Calculated properties

| compound | symmetry | system | theory | electron effective mass [m_e] |
|---|---|---|---|---|
| HgB2C8N8 | P-3m1 | at 1.5 GPa | DFT (LDA) | 2.07 |
| ZnH12TeO9 | R3 | - | PBEsol+D3 | 1.86 |